DFT results

Q: What does r²SCAN give for hexagonal Ni2SnSb (space group P-6m2)?
A: The electronic DOS in a window of about ±0.2 eV centered on the Fermi energy is 0.477 states/eV per atom and the ⟨vF⟩ is 6.779 10⁵ m/s.